the dissociation of adsorbed MoOF4 into adsorbed MoF4 and O on Al-precovered Mo(110) (14.3 Al atoms per nm²) (slab cell with a surface area of 1.12 nm²) was studied in harmonic transition-state theory on RPBE//rev-vdW-DF2 (remark: the barrier may be far too high, as the path may not begin at the reactant's lowest pose; the barrier may be far too high, as the top wasn't joined to the reactant; no saddle, as the path falls straight to the products; may be too fast, as any rise to the separated fragments isn't counted), where its log10 of the reactive uptake coefficient per gas-surface collision at T = 300 °C equals 0.0.